Computed values

ordered In$_{2.5}$Ga$_{0.5}$S$_4$ (space group I$\bar{4}$), +2% uniaxial strain along [110] by r2SCAN => electronic DOS in a window of about ±0.4 eV centered on the Fermi energy 0.252 states/eV per atom, energy difference ΔE with respect to the unstrained lattice 2.088 meV/atom, axial stress under uniaxial loading (tensile positive) 1.354 GPa